Task: estimate the PBEsol on HSE06 geometries result for Fe on Ga's site next to a vacancy of N in wurtzite GaN [P63mc] (charge 0, spin 2, about Cs symmetry, nucleus: Ga with 3 N at 1.94 to 1.96 Å, 3.05 Å from the atom with the most spin, mean of 2 alike).
Answer: ⁶⁹Ga quadrupolar coupling constant CQ 32.2 MHz and N↑ − N↓ in the atom's Voronoi cell -0.011 electrons